Simulation summary

formula & symmetry & functional & result \\
\hline
ZrHfSi$_{2}$O$_{8}$ & I$\bar{4}$m2 & PBEsol & unit-cell edge length a 6.590 Å; c-axis length 5.973 Å \\
TiHfGeSi$_{3}$ & C2 & PBEsol & unit-cell edge length a 4.935 Å; b-axis lattice constant 8.439 Å; c-axis length 5.032 Å; crystal density 6.968 g/cm^3; mean nearest-neighbour (NN) spacing 2.600 Å; β (conventional cell) 119.4 ° \\